Within r2SCAN, a S atom occupying an O lattice site complexed with interstitial H (S_O–Hᵢ) in monoclinic hafnium oxide (charge +1, on the O site with 3 Hf at 2.04 to 2.14 Å) (remark: such values missed their lab check, which had only other elements; the frozen core may make Hf's shifts 10 to 20% too large) is found to have a defect-induced change in the 4f binding energy of one hafnium atom 1.9 Å from the center of the defect (initial-state model, relative to the perfect crystal) of 0.25 eV, a defect-induced change in the 4f binding energy of one hafnium atom 2.4 Å from the center of the defect (initial-state model, relative to the perfect crystal) of 0.52 eV, a defect-induced change in the 4f binding energy of one hafnium atom 2.9 Å from the center of the defect (initial-state model, relative to the perfect crystal) of 0.40 eV, a defect-induced change in the 4f binding energy of one hafnium atom 3.0 Å from the center of the defect (initial-state model, relative to the perfect crystal) of 0.31 eV, a defect-induced change in the 4f binding energy of one hafnium atom 4.2 Å from the center of the defect (initial-state model, relative to the perfect crystal) of 0.12 eV and a defect-induced change in the 4f binding energy of one hafnium atom 4.4 Å from the center of the defect (initial-state model, relative to the perfect crystal) of 0.17 eV.